DFT (LDA) gives Al1 Co1 Hf1 (space group P-62m, #189) an average DOS within approximately ±0.2 eV of the Fermi level of 0.717 states/eV per atom.
DFT (PBEsol) predicts that Ta1 Zn8 (space group I4/mmm, #139) has a lowest zone-center optical phonon frequency (negative if imaginary) of 74.24 cm⁻¹.
DFT (PBEsol) gives a neutral copper interstitial in B2 Cu1 O5 Ra1 (space group C2, #5) (27-atom cell) (remark: doubtful) a net magnetic moment of the simulation cell (spin only) of 2 Bohr magnetons.
hybrid DFT (HSE06) gives the (110) surface of Ba2SrMg (space group P4mm) (9.0 Å film) a workfunction of 2.43 eV.
hybrid DFT (HSE06) gives the (100) surface plane of ordered ZnSn0.5Si0.5As2 (space group I-42m, #121) (8.5 Å film) a CBM depth below vacuum of 4.67 eV.
DFT (r2SCAN) gives the (100) surface of Au6AgIn2 (space group P42/mnm) (4.4 Å film) a workfunction of 4.42 eV.
MACE-MPA-0 (machine-learned potential) predicts that a palladium dopant on a ruthenium site (next to 3 Al, 1 Co, 7 Cu and 3 Ru) in Al1 Co1 Cu4 Ru2 (space group R3m, #160) (1 in 8) has a ΔE_sub of -1.00 eV.
DFT (PBEsol) predicts that a (100)-oriented slab of Sc5 Se4 Si1 (about 9 Å thick ({310} on the underlying cubic axes), with Te for the outermost Se) has an average DOS within approximately ±0.2 eV of the Fermi level of 0.488 states/eV per atom.
hybrid DFT (HSE06) gives a neutral hydrogen interstitial in Bi2 N1 Ti6 (space group P-3m1, #164) (27-atom cell) an average DOS within approximately ±0.4 eV of the Fermi level of 0.597 states/eV per atom.
DFT (PBEsol) gives the (10-10) surface of PdNi5 (space group P-62m) (7.5 Å film) a workfunction of 4.63 eV.
DFT (r2SCAN) gives a neutral aluminum monovacancy (site 3 of 4) in Al5 Fe1 (space group P2_1/m, #11) (36-atom cell, Fe-rich) a defect formation enthalpy ΔH_f of 1.30 eV.
DFT (PBEsol) gives Si substituting for C (site 2 of 2) in Hf5Ga2C3 (space group C2/m) (1 in 9) a ΔE_sub of 2.98 eV.
MS-B86bl gives Hf1 N2 O1 Zr1 (space group I4mm, #107) (remark: doubtful: it includes the strain energy of another functional's geometry) a Hf2N2O–Zr2N2O mixing energy (I4/mmm endmembers as reference) of 0.863 meV atom⁻¹.
mBEEF predicts that the (10-10) surface plane of Cs4 Cu1 Rb1 Sb2 (space group R-3m, #166) (9.1 Å film) (remark: doubtful: it includes the strain energy of another functional's geometry) has a surface energy of 0.21 J/m^2.
mBEEF predicts that the (100) surface plane of Br5 Na3 Tl2 (space group C2/m, #12) (6.3 Å film) has an ionization potential (IP) of 6.66 eV.
PBEsol+D3(BJ) predicts that the (11-20) surface plane of ordered ZnS0.25Se0.75 (space group P3m1, #156) (5.9 Å film) has a CBM depth below vacuum of 3.46 eV.